DFT results

Compound  Symmetry  Theory  Remark  Bulk modulus [GPa]
chalcopyrite BeGeN2  -  PET-OMAD-S (machine-learned potential)  -  196
monoclinic KRhSe2  C2/m  r2SCAN  -  59
MgSc2Zn  Fm-3m  PBEsol  -  65
tetragonal CsRbH2Cl4  I422  r2SCAN  -  14
monoclinic TiPtCu2  P2_1/m  PET-OMat-S (machine-learned potential)  -  160
monoclinic La2Mn2CGe2  C2/m  PBEsol  -  92
Ca2Nb4Ir3Pt  Amm2  PBEsol  -  153
rhombohedral PtPdNi2  R-3m  PBEsol  -  230
antifluorite K2ReBr6  Fm-3m  PBEsol  not the ground state  15
orthorhombic Mn3Co5  Pmm2  PBEsol  doubtful  263
tetragonal Co2PdNi  I-4m2  EAM (force field)  -  167
AgBi2SbTe4  I4/mmm  MACE-MPA-0 (machine-learned potential)  -  40